DFT results

## trigonal CdZnSSe (P3m1, #156), in the MgZnSSe lattice
DFT (PBEsol) results
direction-averaged hole mass mh (harmonic mean): 0.306 m_0

## orthorhombic SiSe2 (Ibam), +1.5% biaxial strain in the (001) plane
PBEsol+D3 results
remark: doubtful: it relaxed to a cell whose proportions differ from the given one's by over 8%
direction-averaged hole mass mh (harmonic mean): 1.105 m_0
energy difference ΔE with respect to the unstrained lattice: 1.428 meV atom⁻¹
avg. in-plane stress (+ = tension): 0.566 GPa

## monoclinic WO3 (P2_1/c, #14)
DFT (PBEsol) results
remark: doubtful
direction-averaged hole mass mh (harmonic mean): 1.857 m_0

## AgNCO (R3m)
DFT (PBEsol) results
direction-averaged hole mass mh (harmonic mean): 1.197 m_0

## monoclinic Fe2GeS2Se (Pc, #7), uniaxially strained by -0.8% along [001]
GLLB-SC results
remark: doubtful
direction-averaged hole mass mh (harmonic mean): 0.545 m_0

## monoclinic Sc3InN4 (C2/m, #12), -0.5% (001) biaxial strain
revPBE results
direction-averaged hole mass mh (harmonic mean): 0.590 m_0

## Bi2Sb4Te9, sheet, +2% biaxial strain in its plane
PW91 results
direction-averaged hole mass mh (harmonic mean): 1.005 m_0

## rhombohedral LaYAl2O6 (R32, #155), -2% (10-10) biaxial strain
DFT (PBEsol) results
remark: doubtful: the cells may differ in a second way, such as a distortion that only some of them made, so their differences needn't come from the stated change
direction-averaged hole mass mh (harmonic mean): 0.962 m_0
energy difference ΔE with respect to the unstrained lattice: 10.39 meV atom⁻¹